Simulation summary

With DFT (r2SCAN), we obtain for an In atom (bonded to 5 O and 1 H; to 5 O without the defect; 2.10 Å from the defect) at interstitial H (charge -1; as H on metal; nearest metals Zn at 1.8 Å, Zn at 1.9 Å, In at 2.1 Å, Zn at 2.9 Å and Zn at 3.0 Å) in amorphous In-Zn oxide (In:Zn = 1:3) (remark: not checked against measurements; a learned potential made the glass; usually not the lowest form at this charge; without the cell's charged background, about 0.2 eV higher per unit of positive charge; with the core hole its sign may differ) a ΔE<sub>B</sub>(In 1s, initial state) with respect to the pristine-film In average of -0.05 eV and an In 1s binding energy shift without final-state effects, relative to the same atom in the absence of the defect of -0.01 eV.
With DFT (r2SCAN), we obtain for tetragonal (P42/nmc) HfO<sub>2</sub> co-doped with 6.25 at.% Y and 6.25 at.% Nb (cation basis) (epitaxially strained to the (001) plane of the polar phase at 0% biaxial strain, in its own lowest-energy orientation, single Hf<sub>28</sub>Y<sub>2</sub>Nb<sub>2</sub>O<sub>64</sub> SQS) (remark: the same calculation in r2SCAN+rVV10 missed its lab check; the tetragonal cell is distorted, and is tetragonal only on average) an average clamped static dielectric constant of 44.0, a static ε^S<sub>33</sub> in the film frame, with the fourfold axis in the film plane of 52.8, a lowest eigenvalue of the clamped static dielectric tensor of 18.3, a second-largest principal static permittivity at constant strain of 47.5 and an ε<sub>max</sub>^S (static, largest principal value) of 66.2.
Calculations on an In atom (neighbours O at 2.09, 2.11, 2.12, 2.13 and 2.15 Å; nearest metal Ga at 2.93 Å; 2.5 Å from the defect) at an O vacancy (charge +1; the missing O was bonded to 1 In, 1 Ga and 2 Zn; nearest metals Ga at 1.9 Å, Zn at 2.0 Å, In at 2.5 Å, Zn at 2.6 Å and Zn at 3.3 Å) in amorphous InGaZnO4 with DFT (r2SCAN) (remark: not checked against measurements; a learned potential made the glass; it may ionize in a larger cell; this method's Ga and In couplings were 30 to 70% too small in two measured radicals; the isotropic part lacks core polarization; this form is never the stable one in HSE06) yield a ¹¹⁵In Fermi contact hyperfine coupling of 212 MHz, an A<sub>min</sub>(¹¹⁵In) (hyperfine principal value of smallest magnitude) of 205 MHz, a principal hyperfine parameter A<sub>ii</sub> of ¹¹⁵In (second largest in magnitude) of 206 MHz and a principal value of A(¹¹⁵In) with the largest magnitude of 223 MHz.
Calculations on Na<sub>2</sub>CdSn [P6<sub>3</sub>/mmc] (crystal structure from r2SCAN) with r2SCAN+SOC (remark: its Fermi surface is small, so slight doping could change this greatly) yield an average carrier speed at the Fermi level of 4.21 ×10⁵ m/s.